We ran r2SCAN+rVV10 with HSE06 band edges on As on Ge's site in orthorhombic GeS2 [Fdd2] (site 8a at 0 0 0) and found that its ZPL energy for electron capture by the +1 charge state is 1.93 eV, its E_rel (e⁻ capture at q = +1) is 0.93 eV, its average phonon energy ⟨ħω⟩ for electron trapping at a defect of charge +1 is 34 meV, its lower bound to the Huang-Rhys S factor for electron capture at a centre in charge state +1 is 27.1, its classical electron capture barrier ΔEb (initial charge +1) is 0.27 eV and its emission peak energy for radiative electron capture in charge state +1 is 1.01 eV.

When Si replacing Ga in chalcopyrite GaCuTe2 is calculated with r2SCAN+rVV10 with HSE06 band edges (remark: further charges may be stable), the zero-phonon line for hole capture in charge state -1 is 1.00 eV, the Franck–Condon shift for hole capture at charge -1 is 0.54 eV, the emission peak energy for radiative hole capture in charge state -1 is 0.46 eV and the emission FWHM at 300 K for hole capture in charge state -1 is 0.40 eV.